Simulation summary

Experimentally, KCl (sylvine, cubic, Fm-3m) has a density of 1.99 g/cm³. DFT (r2SCAN) predicts that B2 KCl has a cell parameter a of 3.768 angstrom, a mass per unit volume of 2.314 g/cm³, a mean nearest-neighbour distance of 3.263 angstrom and a shortest interatomic distance of 3.263 angstrom.

r²SCAN+D3(BJ)-ATM+SOC gives the neutral Cᵢ defect in Sn₂Si₄C₅Ge (Cm, monoclinic) (36-atom cell) a density of states N(E) averaged over approximately EF ± 0.4 eV of 0.103 states/eV per atom.

DFT (LDA) predicts that a neutral Bi vacancy (site 2 of 2) in Bi2TiMoO8 (C2) (24-atom cell) (remark: doubtful) has a net magnetic moment of the simulation cell (spin only) of 0.144 Bohr magnetons and a highest spin moment of any atom of 0.021 Bohr magnetons.

DFT (r2SCAN) gives the (0001) surface of hcp Rh (10.8 Å film) a density of states N(E) averaged over approximately EF ± 0.2 eV of 1.622 states/eV per atom.

DFT (PBEsol) predicts that ordered LuSi₂Ta₀.₅Nb₀.₅O₈ (P4̄m2, tetragonal) has a B0 of 223 GPa.

PET-MAD-S 1.6 (machine-learned potential) gives KNaGa3 (I4/mmm) a Voigt–Reuss–Hill shear modulus of 19.31 GPa, a Hill-averaged Young's modulus of 47.89 GPa, a C11 of 81.18 GPa, a C12 of 11.30 GPa, a C13 of 14.50 GPa and a C33 of 43.18 GPa.

DFT (PBEsol) gives the S_N defect in TiTaCN (R3m, rhombohedral) (1 in 7) an energy of substitution of 2.4 eV.

When Mo (Im-3m) is measured, a = 3.141 Å (bcc, 293 K) and the density is 10.22 g/cm³ (at STP). DFT (PBE) predicts that Mo (Im3̄m, cubic) has a cell parameter a of 3.161 angstrom, a mass per unit volume of 10.09 g/cm³, a mean nearest-neighbour distance of 2.737 angstrom and a mean interatomic distance between molybdenum and its 8 nearest neighbouring atoms of 2.737 angstrom.

PET-MAD-S 1.6+D3(BJ) (machine-learned potential) predicts that GaAlTe2 (P3m1) has a lowest q = 0 optical phonon frequency ν_opt (minus sign if imaginary) of 12.38 1/cm.

DFT (PBEsol) gives TiTaC (P3m1) a lowest q = 0 optical phonon frequency ν_opt (minus sign if imaginary) of 169.4 1/cm.

PET-OMat-S (machine-learned potential) predicts that NiCu₂Al₃ (P3̄m1, trigonal) has a C44 of 41.32 GPa.

DFT (PBEsol) gives PtAuZn2Ge2 (R3m) a cell parameter a of 4.208 angstrom and a unit-cell parameter c of 21.02 angstrom.